compound	symmetry	functional	result
Cu₂Rh	P-62m, no. 189	r2SCAN+rVV10	DOS near E_F (about ±0.2 eV) 0.738 states/eV per atom; electron spin polarization in an energy window around E_F -23.67 %; largest atomic spin magnetic moment 0.514 μ_B
Pd₂LaMgSi	I-4m2, no. 119	HSE06 hybrid DFT	enthalpy of formation -0.82 eV atom⁻¹